Calculated properties

Ba3Al12Se20 (space group No. 31) by DFT-r2SCAN => ΔHf -1.3 eV atom⁻¹
TaMnGa4Al2 (space group No. 123) by DFT-r2SCAN => ΔHf -0.1 eV atom⁻¹